First-principles data

r²SCAN+rVV10 gives Tl<sub>2</sub>HgCd<sub>3</sub>Te<sub>5</sub> (#8) a mean linear thermal expansion coefficient at 300 K within the full quasi-harmonic approximation (r2SCAN) of 11.4 ×10⁻⁶ K⁻¹ and a r²SCAN fraction of the positive part of CTE(300 K) compensated by modes with γ<sub>i</sub> < 0 of 14 %.